Calculated properties

the D022 Al3Ta(101) surface was studied in DFT-r2SCAN, where its surface energy equals 2.0 J/m2.